DFT results

compound, case, functional, remark, IR intensity per cell with the field normal to the surface [km/mol]
α-cristobalite SiO2(101) with a single-silanol density of 4.9 nm⁻², "band of the Hf-O stretch of OH bonded to Hf (mixed with the bend of OH bonded to Hf; the higher in wavenumber of 2 such; one mode per cell) at the reacting site before the step Hf-O-H* + ZrCl4 → Hf-O-ZrCl3* + HCl (earlier: HfCl4 binds at O-H and loses Cl as HCl, then H2O replaces the grafted group's Cl with OH, releasing HCl (three times)), lateral cell size 1.6 nm²", PBEsol, "not checked against measurements; less sure, as it couples to atoms that were held", 0.9
amorphous InGaZnO4 with 6.9 OH/nm², "band of the O-H stretch of hydrogen-bonded OH bonded to In and Zn (one mode per cell) at the reacting site after the step O-H* + O-AlMe2* → (O)2AlMe* + CH4 (earlier: AlMe3 monomer binds at O-H and loses Me as CH4), lateral cell size 1.2 nm²", rev-vdW-DF2, "not checked against measurements; one small patch, and a learned potential made the glass; the product may have lower forms", 6.1
"Si(100)-(2×1), with one H on each dimer atom", "band of the umbrella of CH3 bonded to C (2 modes per cell) at the reacting site after the step Si-H* + Hf(MeCp)2Me(OMe) → Si-Hf(MeCp)2(OMe)* + CH4, 1.2 nm² cell", r2SCAN+rVV10, not checked against measurements; the product may have lower forms, 0.9
bare Mo(110), "band of the umbrella of CH3 bonded to three Mo (mixed with the antisymmetric deformation of CH3 bonded to three Mo; one mode per cell) at the reacting site before the step Me* → CH2* + H* (earlier: Me is adsorbed alone), 1.1 nm² cell", r2SCAN+rVV10, not checked against measurements, 18